Formula	Symmetry	Case	Functional	Remark	Equilibrium E$_{a}$ for Hf-vacancy-assisted diffusion from the ground-state site, Hf-rich [eV]	Activation energy for Hf-vacancy-mediated diffusion at equilibrium under N-rich conditions, referenced to the most stable site [eV]
HfN	Fm-3m	dissolved V, rich limits set by the pure elements or spontaneous vacancies, ignoring other compounds	optB86b-vdW on r2SCAN geometries	the same calculation in r2SCAN missed its lab check	5.31	3.65